First-principles data

According to AM05, Nb$_{5}$In (space group P4/mmm, #123) (biaxially strained by +2.4% in the (001) plane) has a density of states within about 0.2 eV of the Fermi energy of 0.744 states/eV per atom, a strain energy of 16.15 meV atom⁻¹ and a mean in-plane normal stress in the tension-positive convention of 6.196 GPa.